Calculations on NiAs-type nickel(II) telluride (space group #194) with vdW-DF-cx yield a calculated E_g of 0.0 eV.
With LDA, we obtain for tetragonal BGaAl2N4 (space group #82) a calculated E_g of 3.0 eV.